{"compound": "hydroxylated monoclinic HfO2(-111), with 2.3 terminal OH and 2.3 bridging OH per nm²", "system": "band of the O-H stretch of weakly hydrogen-bonded OH bonded to Al and Hf (one mode per cell) at the reacting site after the step O-H* + AlEt3 → O-AlEt2* + C2H6, 1.3 nm² cell", "method": "r²SCAN+rVV10", "remark": "such values missed their lab check in r2SCAN+rVV10; the product may have lower forms", "harmonic normal-mode frequency [1/cm]": 3714, "ω_harm (D in place of H) [1/cm]": 2702}
{"compound": "the reaction cyclo[CH2CH2CH2CH2CH]* → cyclo[CH2CH2CH2CHCH]* + H* on Al-terminated Ni2Al3(10-11)", "method": "RPBE//rev-vdW-DF2", "remark": "not checked against measurements", "energy of reaction with all species adsorbed separately [eV]": -0.16}
{"compound": "β-Si3N4(0001) with 6.0 NH2 and 6.0 NH per nm²", "system": "band of the rock of CH3 bonded to N (the 2nd highest in wavenumber of 3 such; one mode per cell) at the reacting site after the step N-H* + Mo(NtBu)2(NMe2)2 → N-Mo(NtBu)2(NMe2)* + HNMe2, 1.5 nm² cell", "method": "r²SCAN+rVV10", "remark": "not checked against measurements; the product may have lower forms", "IR intensity per cell with the field normal to the surface [km/mol]": 1.6}
{"compound": "GaAs:Hg (F-43m, [Hg] = 1.4×10²¹ cm⁻³, 6.25% of the Ga sublattice)", "system": "periodic array of neutral dopants, at the undoped r2SCAN lattice, no spin-orbit coupling", "method": "HSE06 on r²SCAN geometries", "remark": "not checked against measurements", "Fermi level position below the VBM in a rigid-band model of the undoped host with the same number of holes [eV]": 0.354, "D(E_F) for rigid bands of the pure host at matched hole density [per eV per cm³]": 6.2e+21}
{"compound": "amorphous Ga-Zn mixed oxide with a molar Ga-to-Zn ratio of 5:1", "system": "12 O atoms (those within 4 Å of the defect) at an O vacancy (charge +2; the missing O was bonded to 3 Ga; nearest metals Ga at 1.6 Å, Ga at 2.2 Å, Ga at 2.6 Å, Ga at 3.3 Å and Ga at 3.4 Å)", "method": "r²SCAN", "remark": "not checked against measurements; a learned potential made the glass; includes a lasting rearrangement of the glass; without the cell's charged background, about 0.2 eV higher per unit of positive charge", "mean O 1s ΔBE (initial state, same atoms, defective minus defect-free) [eV]": -0.03}
{"compound": "Ru(0001) with no preadsorbed species", "system": "band of the up-and-down vibration of H bonded to three Ru (2 modes per cell) at the reacting site after the step SiH2Cl* → SiH2* + Cl* (earlier: SiH2Cl2 dissociates at its bond to Cl), 1.0 nm² cell", "method": "r²SCAN+rVV10", "remark": "not checked against measurements; two H had left the Si atom beforehand, which the equation doesn't show; the product may have lower forms", "IR intensity per cell with the field normal to the surface [km/mol]": 0.6}
{"compound": "iridium monosilicide", "space_group": "Pnma, no. 62", "system": "isolated 3.14 nm thick (001) slab, 40 atomic layers, both faces Si-terminated and cut 0.89 Å above the next Ir layer, 300 K, current along [010]", "method": "r²SCAN", "remark": "not checked against measurements", "width-normalised Sharvin conductance G_Sh/W [G₀/nm]": 26.1, "area-normalized ballistic conductance [×10¹⁵ S/m²]": 0.644, "(G_bal/A)/(G_bal/A)_bulk": 0.947, "ratio of electrical conductivity to that of the bulk for a common constant relaxation time": 0.826}
{"compound": "bixbyite yttrium oxide", "system": "(Ca(Y) + N(O)) complex, in its lowest form at each charge", "method": "DD-r²SCAN", "remark": "the supercell may bias an open shell's anisotropy; not checked against measurements", "minimum dE_f/dε over defect orientations for biaxial tensile strain in the (001) plane, q = -1, E_F at the VBM [meV/%]": -73, "upper bound over defect orientations of the formation energy change per unit tensile biaxial strain in the (001) plane, charge -1, Fermi level at VBM [meV/%]": -45, "lowest slope of formation energy vs. tensile strain among defect orientations, uniaxial stress along [110], charge -1, Fermi level at the valence band maximum [meV/%]": -46, "strain coefficient of the formation energy (tension positive) for uniaxial loading along [110] with free lateral relaxation, most positive over orientations, charge -1, Fermi level at E_V [meV/%]": -12}
{"compound": "GaSb (space group F-43m) doped with 2.7×10²⁰ cm⁻³ Ge occupying 1.56% of the Ga sublattice", "system": "periodic array of neutral dopants, at the undoped r2SCAN+rVV10 lattice, no spin-orbit coupling", "method": "LAK on r²SCAN geometries", "remark": "not checked against measurements; the sampled k-points may miss some valleys", "height of the Fermi level above the conduction band bottom in the undoped crystal with the same free-electron density and a uniform neutralising background [eV]": 0.348}
{"compound": "P substituted for Cu at the metastable coincidence heterointerface between Al-terminated (001)-oriented θ-CuAl2 and Ta-terminated (0001)-oriented WC-prototype TaN", "system": "one solute atom per 1.08 nm², matched at 3:15 surface cells, rotated by 15°, TaN strained by 0.1% and -3.7%", "method": "PBEsol", "remark": "the same calculation in r2SCAN missed its lab check; an idealized interface, with no sites tried inside the TaN; the clean interface may be only metastable; the fracture surfaces are metastable; a lower, rearranged form isn't counted; the conductor would break within itself first", "Δ(2γ_int) per solute atom in the Rice-Wang model, solute on the CuAl2 fracture surface (negative = embrittling) [eV]": -0.26}
{"compound": "a C dangling bond (backed by three Si) with added O near the interface of SiO2 on the polar faces of 4H-SiC", "system": "0.9 Å into the 4H-SiC from interface 2, the C face, (000-1), of 4H-SiC against SiO2", "method": "HISS", "remark": "one site in one model; the site was built around H, so may be tight; a lower structure may be missing; the passivant also bonds to other atoms; not checked against measurements", "E_b(O) at constant q = -1 (vs. free O atom, E_b > 0 means bound) [eV]": 3.63, "binding energy with respect to free atomic oxygen for a Fermi level at the 4H-SiC conduction-band edge (positive means favourable) [eV]": 3.63}
{"compound": "O3 adsorbate on pristine zb ZnS(110), no passivation", "system": "coverage 0.82 per nm², reacted: split into 3 × O (on S and Zn), 2 O-O bonds opened", "method": "rev-vdW-DF2//r²SCAN+rVV10", "remark": "the same calculation in r2SCAN+rVV10 missed its lab check; other products may be lower", "energy of reactive adsorption from the gas phase, negative for exothermic adsorption [eV]": -6.17}
{"compound": "gas-phase reaction of ReCl5 with (CH3)2NNH2 to form Re(CH3N(CH3)NH)Cl4 by proton transfer and HCl elimination", "method": "transition-state theory with Eckart tunneling on ωB97M-V//ωB97X-D3(BJ)", "remark": "this method missed its lab check on rates; overstated, as the saddle lies below the reactants; strong spin-orbit coupling is left out", "base-10 logarithm of the high-pressure-limit probability of reaction per collision at 100 °C": 0.0, "base-10 logarithm of the high-pressure-limit probability of reaction per collision at 200 °C": -0.1, "base-10 logarithm of the high-pressure-limit probability of reaction per collision at 300 °C": -0.6, "base-10 logarithm of the high-pressure-limit probability of reaction per collision at 400 °C": -1.2}
{"compound": "bare CoSi2(111), ending in a Si-Co-Si trilayer", "system": "O atom (bonded to W, and to Si of the surface) of intact adsorbed WOCl4, coverage 0.91 per nm²", "method": "r²SCAN ΔSCF on r²SCAN+rVV10 geometries", "remark": "its lab check passed, but had no case like this; partly dissociated, with a bond stretched by over 18%; at best metastable, as a reacted form is lower", "O 1s BE (vs. E_F, one-point calibration to experiment) [eV]": 530.86}
{"compound": "4H-silicon carbide", "system": "F on the C site next to vanadium on the Si site, in its lowest form at each charge", "method": "HSE06", "remark": "not checked against measurements", "lowest principal elastic dipole moment at charge 0 (positive sign: defect expands the lattice) [eV]": -1.2, "middle principal value of the elastic dipole tensor P_ij at q = 0 (positive = expands the crystal) [eV]": 11.6, "highest principal component of the elastic dipole tensor, P_max (charge state 0, positive for expansion of the host) [eV]": 29.3}
{"compound": "vanadium aluminum carbide", "space_group": "P63/mmc, no. 194", "system": "O at a vacancy trap on the C sublattice, O next to 6 V", "method": "r²SCAN", "remark": "not checked against measurements", "interstitial O–vacancy binding energy without zero-point correction (positive = attractive) [eV]": 1.30, "E_b of interstitial O to the vacancy (with ZPE, E_b > 0 for attraction) [eV]": 1.30}
{"compound": "antipolar Pbca phase of Hf0.5Zr0.5O2 with Gd substituted on 12.5% of the cation sites and 3.12% of the O sites vacant for charge compensation", "system": "clamped to the polar phase's (111) plane at 0% biaxial strain, in its own lowest orientation, one quasi-random Hf14Zr14Gd4O62 cell", "method": "HSE06 on r²SCAN+rVV10 geometries", "remark": "not checked against measurements; 4f levels left out", "calculated electronic band gap (counting any defect levels) [eV]": 5.30}
{"compound": "reaction [In(C3H4N2)2(H2O)4]³⁺ ⇌ [In(C3H4N2)2(OH)(H2O)3]²⁺ + H⁺ in aqueous solution", "system": "ligand, in any protonation state: imidazole", "method": "PBE0-D3(BJ)/SMD//B3LYP-D4 with 12 explicit outer waters", "remark": "the same calculation in ωB97M-V/SMD missed its lab check; the method's mean absolute error on like measurements is 2.2 log units; a structure keeps a stray imaginary mode", "pKa value at 25 °C": 3.6}
{"compound": "cassiterite (tin dioxide)", "system": "Ca(Sn), charge +1, spin 3/2, about Cs symmetry, nucleus: Sn with 6 O at 2.00 to 2.13 Å, 2.13 Å from the atom with the most spin", "method": "r²SCAN on HSE06 geometries", "remark": "the ground state is unsure", "Voronoi spin population of the atom [electrons]": -0.007}
{"compound": "migration of the complex of substitutional Si and a vacancy on Al sites along the Σ3 (111) symmetric tilt grain boundary about [1-10] in CsCl-structured RhAl", "method": "RPBE", "remark": "not checked against measurements", "activation energy for migration along [1-10] [eV]": 1.81, "activation energy for migration along [11-2] [eV]": 1.81, "migration barrier along the easiest direction, referenced to bulk [eV]": -0.26, "migration barrier in the easiest direction minus the bulk's, plus the segregation energy [eV]": -1.39}
{"compound": "N diffusion in bulk hcp Ti", "method": "RPBE", "remark": "the same calculation in r2SCAN missed its lab check", "sum of migration energy and any defect formation energy [eV]": 2.30}
{"compound": "titanium diboride", "space_group": "P6/mmm, no. 191", "system": "vacancy-mediated migration of Rh, on Ti's site, paired with a vacancy of Ti", "method": "r²SCAN", "remark": "this method missed its lab check; may not be converged with the cell's size", "Q at fixed vacancy concentration [eV]": 4.80}
{"compound": "OC(O)CC(O)O(ads) → OC(O)CCO(ads) + O(ads) on the Ir(100) surface", "method": "harmonic transition-state theory on r²SCAN+rVV10//rev-vdW-DF2", "remark": "the same calculation in rev-vdW-DF2 missed its lab check on barriers; the saddle has no imaginary mode on a rigid slab", "log10 k_fwd (s⁻¹) at 200 °C": 5.7, "log10 k_fwd (s⁻¹) at 300 °C": 7.2, "log10 k_fwd (s⁻¹) at 400 °C": 8.2, "log10 of the reverse rate constant in s⁻¹ at 300 °C, per site at unit coverages": 9.6}
{"compound": "the reaction CHCHCH* → CHCHC* + H* on Si-terminated Mo5Si3(110)", "method": "r²SCAN+rVV10//rev-vdW-DF2", "remark": "the same calculation in rev-vdW-DF2 missed its lab check; the barrier may be too low, as DFT didn't follow the whole path; the barrier may be far too high, as the path may not begin at the reactant's lowest pose", "barrier height from the adsorbed reactant to the transition state [eV]": 1.13}